NiRhSi (P-62m), (11-21) surface by r²SCAN → r2SCAN molecular adsorption energy of CH4 -0.27 eV
ThCoGe2 (Cmcm), (131) surface by r²SCAN → r2SCAN molecular adsorption energy of CH4 -0.24 eV
Sm2CuAuPb2 intermetallic (P3m1, trigonal), (10-12) surface by r²SCAN → r2SCAN molecular adsorption energy of CH4 -0.26 eV
LaIrGe2 (Cmcm), (110) surface by r²SCAN → r2SCAN molecular adsorption energy of CH4 -0.19 eV
thulium nickel phosphide (TmNi2P2) (Pnma, orthorhombic), (001) surface by r²SCAN → r2SCAN molecular adsorption energy of CH4 -0.29 eV
ThIr2Al3 intermetallic (P6/mmm, hexagonal), (10-10) surface by r²SCAN → r2SCAN molecular adsorption energy of CH4 -0.15 eV, r2SCAN energy of CH4 fragments coadsorbed on neighboring sites -0.67 eV
Th2Pd2In intermetallic (P4/mbm, tetragonal), (201) surface by r²SCAN → r2SCAN molecular adsorption energy of CH4 -0.21 eV, r2SCAN energy of CH4 fragments coadsorbed on neighboring sites -0.51 eV
La2Rh2In intermetallic (P4/mbm, tetragonal), (201) surface by r²SCAN → r2SCAN molecular adsorption energy of CH4 -0.16 eV